DFT results

formula  case  method  maximum local spin moment [μB]  experimental value
O3-potassium chromium disulfide  (0001) plane strained biaxially by -3.6%  DFT (LDA)  2.849  unstrained KCrS2 (R-3m): ordered moment = 3.04 μB (for Cr, powder neutron diffraction)